Computed values

[r²SCAN ΔSCF on r²SCAN+rVV10 geometries] α-cristobalite SiO2(101) slab with single (Q3) silanols at a coverage of 4.9 nm⁻², Si atom (in C2H7Si; bonded to H and 2 C, and to O of the surface) of the adsorbed product of the step O-SiMe2(NMe2)* → O-SiHMe2* + MeN=CH2 (earlier: SiMe2(NMe2)2 binds at O-H and loses NMe2 as HNMe2), coverage 0.61 × 10¹⁴ cm⁻² (remark: not checked against measurements; the product may have lower forms): Si 2p3/2 XPS peak shift in binding energy, referenced to the Si site bonded to 2 N and 2 C in SiMe2(NMe2)2 gas = 0.85 eV, initial-state part of the Si 2p3/2 shift (relative to Si bonded to 2 N and 2 C in gaseous SiMe2(NMe2)2) = 1.13 eV, final-state (screening) part of the Si 2p3/2 shift (relative to Si bonded to 2 N and 2 C in gaseous SiMe2(NMe2)2) = -0.28 eV
[DFT (r2SCAN)] oxygen vacancy in 1:3:6 amorphous In-Ga-Zn oxide (In:Ga:Zn cation ratio), realization no. 7 of the 154-atom cell (remark: a learned potential made the glass; not checked against measurements): percolation barrier for migration, referenced to the deepest site, charge +2 = 1.86 eV
[LAK on r²SCAN geometries] amorphous In-Ga-Zn oxide (In:Ga:Zn = 3:1:1), Ga atom (bonded to 5 O at 1.90 to 2.05 Å), defect-free, quenched sample 1 (remark: such values missed their lab check; a learned potential made the glass): ⁷¹Ga QCC (C_Q) = 16.2 MHz
[PBEsol on HSE06 geometries] zinc-blende GaAs in F-43m, H_i center, charge 0, spin 1/2, about C3v symmetry, nucleus: As with 4 Ga at 2.44 to 2.45 Å, 8.54 Å from the atom with the most spin, mean of 3 alike (remark: this charge is never the stable one; the isotropic part lacks core polarization; in a test radical the isotropic part was over 25% off the all-electron value): A_iso(⁷⁵As) = 61.5 MHz, axial component T of the As-75 hyperfine tensor (A∥ = a_iso + 2T) = 2.48 MHz